Computed values

Calculations on one impact of a neutral 6.8 eV Xe atom on pristine Pt(111) (projectile launched 45° from the normal, aimed to miss one top-layer platinum atom by 1.17 Å and another by 1.94 Å, 0 K substrate, depths taken from the highest host atom, negative above it) with r2SCAN molecular dynamics (remark: one trajectory, not a mean) yield a projectile depth after 1.3 fs of -4.24 Å, a projectile depth after 24 fs of -3.72 Å, a projectile depth after 44.4 fs of -3.26 Å, a projectile depth after 64.9 fs of -2.80 Å, a projectile depth after 85.9 fs of -2.35 Å and a projectile depth after 108.7 fs of -1.96 Å.
With r2SCAN molecular dynamics, we obtain for one impact of a neutral 25 eV Cl atom on bare Si(100), with buckled dimers (p(2×2)) (incident along the normal, aimed at a point 0.1 Å from the highest Si atom, on a line that passes 0.10 Å from Si at the top and 1.82 Å from Si 1.4 Å below the top, slab at 0 K, depths below the host's highest atom, negative above it) (remark: one trajectory, not a mean) a projectile depth after 64.4 fs of -0.67 Å, a projectile depth after 93.5 fs of -0.10 Å, a projectile depth after 169.3 fs of 0.65 Å, a projectile depth after 253.2 fs of 0.42 Å, a projectile depth after 295.9 fs of 0.00 Å and a projectile depth after 379.3 fs of -0.33 Å.
Calculations on one impact of a neutral 8 eV He atom on bare W(100) (incident along the normal, on a line that passes 1.16 Å from W at the top and 1.63 Å from W at the top, slab at 0 K, depths below the host's highest atom, negative above it) with r2SCAN molecular dynamics (remark: one trajectory, not a mean) yield a projectile depth after 0.7 fs of -3.32 Å, a projectile depth after 4 fs of -2.67 Å, a projectile depth after 7.4 fs of -2.02 Å, a projectile depth after 10.9 fs of -1.38 Å, a projectile depth after 15.9 fs of -0.66 Å and a projectile depth after 21.1 fs of -0.52 Å.
With r2SCAN molecular dynamics, we obtain for one impact of a neutral 15 eV Ar atom on ML MoS₂ (incident along the normal, aimed at a point 0.1 Å from the highest atom, which is S, on a line that passes 0.10 Å from S at the top and 1.73 Å from Mo 1.6 Å below the top, slab at 0 K, depths below the host's highest atom, negative above it) (remark: one trajectory, not a mean) a projectile depth after 94.8 fs of -1.83 Å, a projectile depth after 124.6 fs of -2.50 Å and a projectile depth after 150 fs of -3.11 Å.
With r2SCAN molecular dynamics, we obtain for one impact of a neutral 50 eV Ar atom on pristine Cu(111) (normal incidence, aimed 0.1 Å from the topmost Cu atom, impact parameters 0.10 Å to top-layer Cu and 1.36 Å to Cu lying 2.1 Å below the top, slab temperature 0 K, depth measured from the topmost host atom (negative above it)) (remark: one trajectory, not a mean) a projectile depth after 31.4 fs of -1.34 Å, a projectile depth after 44.1 fs of -1.90 Å, a projectile depth after 58.1 fs of -2.55 Å, a projectile depth after 70.9 fs of -3.16 Å and a projectile depth after 83.8 fs of -3.78 Å.